Computed values

Within DFT-PBEsol, ordered Cd0.5Hg0.5S (space group P3m1) is found to have an E_form of -0.40 eV/atom.
Within MACE-MPA-0 (machine-learned potential), ScAlGa2O6 (space group Cm) is found to have an E_form of -2.64 eV/atom.
AgCdVO4 (space group Pnma) was studied in DFT-PBE, where its E_form equals -1.57 eV/atom.
A sheet of VS2 (space group P63/mmc) (1 layer) was studied in SevenNet-0 (machine-learned potential) (remark: doubtful: it includes the strain energy of another functional's geometry), where its E_form equals -0.84 eV/atom.
Within DFT-PBE, zirconium tungsten ruthenium silicide (Zr3WRu2Si3) (space group Amm2) (remark: doubtful: it includes the strain energy of another functional's geometry) is found to have an E_form of -0.81 eV/atom.
ordered W0.4Mo0.6 (space group C2/m) was studied in DFT (LDA) (remark: doubtful: it includes the strain energy of another functional's geometry), where its E_form equals 0.02 eV/atom.
Within DFT-PBEsol, ordered TiSi0.5Ge0.5 (space group C2/m) is found to have an E_form of -0.56 eV/atom.
PtNiGeSi (space group P21/m) was studied in PET-OMat-S (machine-learned potential), where its E_form equals -0.47 eV/atom.
Within PW91, ordered Li2Si0.5Ge0.5O3 (space group Cm) is found to have an E_form of -2.23 eV/atom.
WSiC2 (space group P63mc) was studied in DFT-PBEsol, where its E_form equals 0.33 eV/atom.
Within DFT-PBEsol, TiMo3C3N (space group P3m1) is found to have an E_form of -0.29 eV/atom.
Sn3Si4Ge7 (space group Cm) was studied in DFT-r2SCAN (remark: doubtful: it includes the strain energy of another functional's geometry), where its E_form equals 0.06 eV/atom.
Within DFT-PBEsol, hafnium zirconium nitride (Hf5Zr2N7) (space group Immm) (remark: doubtful: it includes the strain energy of another functional's geometry) is found to have an E_form of -2.18 eV/atom.
baddeleyite-type NbNO was studied in SevenNet-0+D3(BJ) (machine-learned potential), where its E_form equals -1.73 eV/atom.
Within PET-OMAD-S (machine-learned potential), lead cadmium selenide (PbCdSe2) (space group R-3m) is found to have an E_form of -0.50 eV/atom.
Within DFT-PBEsol, Ga6As5Sb (space group R3) is found to have an E_form of -0.26 eV/atom.
rutile-type VF2 was studied in DFT (LDA) (remark: doubtful: it includes the strain energy of another functional's geometry), where its E_form equals -2.51 eV/atom.
Measurements on PbBr2 (Pnma) find a formation enthalpy of -277.4 kJ/mol (298 K). Within DFT-PBE, lead bromide (PbBr2) (space group P-3m1) (remark: doubtful: it includes the strain energy of another functional's geometry) is found to have an E_form of -1.02 eV/atom.
SnSi4Ge2C3 (space group Cm) was studied in DFT-PBE, where its E_form equals 0.27 eV/atom.
In experiments on MnO2 (P42/mnm), the formation enthalpy is -520.3 kJ/mol (pyrolusite, 298 K). beta-MnO2 (space group P42/mnm) was studied in DFT-PBEsol (remark: not the ground state), where its E_form equals -1.74 eV/atom.
Within DFT-PBEsol, TiSi3O8 (space group P3m1) is found to have an E_form of -2.86 eV/atom.
indium aluminum phosphide (In2AlP3) (space group P-3m1) was studied in DFT-PBE, where its E_form equals -0.09 eV/atom.
TiTaCo8Cu2 intermetallic (space group R3m) was studied in MACE-MPA-0 (machine-learned potential), where its E_form equals -0.08 eV/atom.
Within DFT-PBE, R-phase BiFeO3 (remark: not the ground state) is found to have an E_form of -1.17 eV/atom.
Within DFT-PBE, a 2D sheet of SbI3 is found to have an E_form of -0.53 eV/atom.
Within DFT-PBEsol, tin oxide (Sn3O4) (space group P42/mbc) is found to have an E_form of -1.49 eV/atom.
Within PET-OMat-S+D3(BJ) (machine-learned potential), K3SbS4 (space group Cmc21) is found to have an E_form of -1.01 eV/atom.
Within PET-OMAD-S (machine-learned potential), a 2D sheet of ZrPtSb2Br2 (space group Pm) (1 layer thick) (remark: doubtful: it includes the strain energy of another functional's geometry) is found to have an E_form of -0.62 eV/atom.
Within PBE+D3(BJ), hafnium tin sulfide (HfSn3S8) (space group C2/m) is found to have an E_form of -0.81 eV/atom.
PtPdSe2S2 (space group P-1) was studied in r²SCAN+rVV10 (remark: doubtful: it includes the strain energy of another functional's geometry), where its E_form equals -0.35 eV/atom.
gallium aluminum oxide (GaAlO3) (space group R32) was studied in DFT (LDA), where its E_form equals -2.78 eV/atom.
Within DFT-r2SCAN, HfNbZr2Ti2N6 (space group Amm2) is found to have an E_form of -1.77 eV/atom.